DFT results

The In(i) defect in zinc-blende InP (F-43m) (charge +1, atom: P with 5 In at 2.57 to 2.70 Å, 2.7 Å from the defect) was studied in PBEsol ΔSCF on r2SCAN geometries (remark: such values missed their lab check, which had only other elements; one k-point can split like atoms by about 0.3 eV), where its change in phosphorus 2p binding energy from its perfect-crystal value equals 0.27 eV.